Computed values

We ran r2SCAN+rVV10 on CLu2NiO2 (space group Immm) and found that its volume is 13.5 Å3/atom.

We ran r²SCAN on NaCdP (space group P4/nmm) and found that its net magnetization is 0.00 μB per atom.

When AcSeTe (space group P4/nmm) is calculated with r²SCAN, the crystallographic density Dx is 7.65 g cm⁻³, the energy above the convex hull of competing phases is 14 meV atom⁻¹, the atomisation energy per atom is 4.65 eV atom⁻¹ and the total DOS at the Fermi energy is 0.20 per eV per atom.

When zinc-blende cadmium sulphide (space group F-43m) is calculated with r²SCAN, the electron effective mass is 0.16 m_0. Experiment gives CdS (wurtzite, zincblende) an electron mass of 0.21 m_e (300 K).

When NaBiO3 (sodium bismuthate) (space group Fd-3m) is calculated with r²SCAN, the computed bandgap energy is 0.60 eV. As measured, NaBiO3 (R-3) has a band gap of 2.6 eV.

We ran r2SCAN+rVV10 on SSeY (space group Cmcm) and found that its width of the transparency window above the lowest plasmon is 0.00 eV, its hyperbolic bandwidth is 2.25 eV, its chroma √(a*² + b*²) is 18, its L* value is 67, its a* is -5 and its CIELAB b* is 18.

When KCu4S3 (space group Cmcm) is calculated with r2SCAN+rVV10, the crystallographic density Dx is 4.47 g cm⁻³, the energy above the convex hull of competing phases is 40 meV atom⁻¹, the atomisation energy per atom is 3.82 eV atom⁻¹ and the total DOS at the Fermi energy is 0.28 per eV per atom. When KCu4S3 (tetragonal, P4/mmm) is measured, the density is 4.565 g/cm³ (X-ray density).

When CsRhPt3P2 (space group P4/nmm) is calculated with r²SCAN, the current spin polarization (I_maj − I_min)/(I_maj + I_min) is 0.0 %, the minimum plasma frequency over all directions is 0.38 eV, the largest plasma energy ħω_p along any direction is 3.79 eV, the ρ × λ is 27.9 10⁻¹⁶ Ω m², the best-axis ρλ product is 18.8 10⁻¹⁶ Ω m² and the r.m.s. velocity on the Fermi surface is 4.97 10⁵ m/s.

When GeHfIr (space group P-62m) is calculated with r²SCAN, the enthalpy of formation is -0.89 eV atom⁻¹.

We ran HSE on BaBr2I (space group C2/m) and found that its computed bandgap energy is 2.70 eV.

When LiN4NaNb2 (space group R-3m) is calculated with r2SCAN, of the electrons alone, at long wavelengths, the optical index n is 3.096 and the double refraction is 1.347.

We ran r²SCAN on K2LiNbO4 (space group I-4) and found that its crystallographic density Dx is 3.10 g cm⁻³, its energy above the convex hull of competing phases is 26 meV atom⁻¹ and its atomisation energy per atom is 5.08 eV atom⁻¹.